{"formula": "NbCu2", "sg": "No. 139", "xc": "PET-OMat-S (machine-learned potential)", "shear modulus (Hill average) [GPa]": 56.76, "Young's modulus (Hill average) [GPa]": 151.2, "elastic constant C11 [GPa]": 241.3, "elastic constant C12 [GPa]": 114.9, "elastic constant C13 [GPa]": 118.8, "elastic constant C33 [GPa]": 178.3}
{"formula": "SrK2SiS3Se", "sg": "No. 1", "xc": "PET-MAD-S 1.6 (machine-learned potential)", "shear modulus (Hill average) [GPa]": 11.70, "Young's modulus (Hill average) [GPa]": 30.44, "Poisson's ratio (Hill average)": 0.301, "longitudinal speed of sound in a polycrystal [km/s]": 3.797, "transverse speed of sound in a polycrystal [km/s]": 2.025, "elastic Debye temperature [K]": 224.9}
{"formula": "CdAlNO", "sg": "Pmc21", "xc": "MACE-MPA-0 (machine-learned potential)", "shear modulus (Hill average) [GPa]": 47.51, "Young's modulus (Hill average) [GPa]": 126.5, "Poisson's ratio (Hill average)": 0.331, "longitudinal speed of sound in a polycrystal [km/s]": 5.916, "transverse speed of sound in a polycrystal [km/s]": 2.972, "elastic Debye temperature [K]": 421.2}
{"formula": "YAlO2S", "sg": "No. 99", "xc": "GGA-PBEsol", "shear modulus (Hill average) [GPa]": 68.60, "Young's modulus (Hill average) [GPa]": 174.1, "elastic constant C11 [GPa]": 248.4, "elastic constant C12 [GPa]": 111.4, "elastic constant C13 [GPa]": 65.54}
{"formula": "HfTiNi6", "sg": "No. 65", "xc": "SevenNet-0 (machine-learned potential)", "shear modulus (Hill average) [GPa]": 52.99, "Young's modulus (Hill average) [GPa]": 145.5, "Poisson's ratio (Hill average)": 0.373, "longitudinal speed of sound in a polycrystal [km/s]": 5.191, "transverse speed of sound in a polycrystal [km/s]": 2.335, "elastic Debye temperature [K]": 339.2}
{"formula": "Cu2CdSnS2Se2", "sg": "No. 5", "xc": "GGA-PBEsol", "shear modulus (Hill average) [GPa]": 23.38, "Young's modulus (Hill average) [GPa]": 62.97, "Poisson's ratio (Hill average)": 0.347, "longitudinal speed of sound in a polycrystal [km/s]": 4.292, "transverse speed of sound in a polycrystal [km/s]": 2.080, "elastic Debye temperature [K]": 247.3}
{"formula": "calcium zirconium trioxide (CaZrO3)", "sg": "No. 161", "xc": "SevenNet-0+D3(BJ) (machine-learned potential)", "shear modulus (Hill average) [GPa]": 67.03, "Young's modulus (Hill average) [GPa]": 174.4, "elastic constant C11 [GPa]": 263.9, "elastic constant C12 [GPa]": 123.0, "elastic constant C13 [GPa]": 97.39, "elastic constant C33 [GPa]": 182.3, "measured": "CaZrO3 (Pnma): Young's modulus 180 GPa (ceramic)"}
{"formula": "Cd3Zn3SeTe5", "sg": "P3m1", "xc": "Stillinger-Weber (force field)", "shear modulus (Hill average) [GPa]": 22.03, "Young's modulus (Hill average) [GPa]": 57.71, "elastic constant C11 [GPa]": 81.48, "elastic constant C12 [GPa]": 37.22, "elastic constant C13 [GPa]": 33.14, "elastic constant C33 [GPa]": 85.63}
{"formula": "LiSi2As3", "sg": "No. 44", "xc": "SevenNet-l3i5 (machine-learned potential)", "shear modulus (Hill average) [GPa]": 19.53, "Young's modulus (Hill average) [GPa]": 52.77, "Poisson's ratio (Hill average)": 0.351, "longitudinal speed of sound in a polycrystal [km/s]": 4.857, "transverse speed of sound in a polycrystal [km/s]": 2.329, "elastic Debye temperature [K]": 277.7}
{"formula": "Al2TeS", "sg": "No. 12", "xc": "PET-MAD-S 1.6+D3(BJ) (machine-learned potential)", "shear modulus (Hill average) [GPa]": 16.85, "Young's modulus (Hill average) [GPa]": 42.61, "highest zone-centre vibration of the computed cell [cm⁻¹]": 438.5, "energy of mixing from AlTe and AlS in the P-3m1 structure [meV/atom]": 46.36, "Poisson's ratio (Hill average)": 0.264}
{"formula": "Lu2BiSbO8", "sg": "No. 5", "xc": "SevenNet-l3i5 (machine-learned potential)", "shear modulus (Hill average) [GPa]": 60.35, "Young's modulus (Hill average) [GPa]": 157.1, "highest zone-centre vibration of the computed cell [cm⁻¹]": 672.4, "energy of mixing from LuBiO4 and LuSbO4 in the C2/c structure [meV/atom]": 10.69, "Poisson's ratio (Hill average)": 0.302, "longitudinal speed of sound in a polycrystal [km/s]": 4.893}
{"formula": "CdPbN2", "sg": "I-42d", "xc": "GGA-PBEsol", "shear modulus (Hill average) [GPa]": 36.71, "Young's modulus (Hill average) [GPa]": 98.99, "elastic constant C11 [GPa]": 133.4, "elastic constant C12 [GPa]": 97.10, "elastic constant C13 [GPa]": 95.80, "elastic constant C33 [GPa]": 134.4}